Calculated properties

Task: estimate the one-shot HSE06 on r2SCAN+rVV10 orbitals and geometries result for a free-standing (111) slab of polar orthorhombic (Pca21) HfO$_2$ with 3 cation layers (polar axis c, bare) (remark: not checked against measurements).
Answer: energy of the crystal that it was cut from relative to the bulk monoclinic (P21/c) phase 71.9 meV per cation

Q: What does ωB97M-V//PBE0-D3(BJ) give for the gas-phase reaction Si(nPr)Cl3 + HF → SiFCl3 + C3H8?
A: The reaction enthalpy at 298 K is -117.0 kJ/mol, the Gibbs energy of reaction at 298 K and 1 bar is -121 kJ/mol, the Gibbs energy of reaction at 500 K and 1 bar is -126 kJ/mol and the Gibbs energy of reaction at 700 K and 1 bar is -130 kJ/mol.

Q: What does HSE06 on r2SCAN geometries give for heavily boron-doped ZnO (P63mc, 2.78% of the zinc replaced, 1.2×10²¹ dopant atoms/cm³) (periodic array of neutral dopants, at the undoped r2SCAN lattice, no spin-orbit coupling) (remark: this method missed its lab check)?
A: The Fermi level above the valence band edge is 3.531 eV, the rise of the absorption edge is 1.162 eV, the optical effective mass of the electrons is 0.447 m_e and the unscreened plasma energy is 1.90 eV.

Q: What does r2SCAN-D4//ωB97X-D3(BJ) give for the gas-phase dissociative ionization e⁻ + MoCp2Br → MoCp2⁺ + Br + 2 e⁻ (remark: not checked against measurements)?
A: The thermochemical threshold energy at 0 K is 8.87 eV.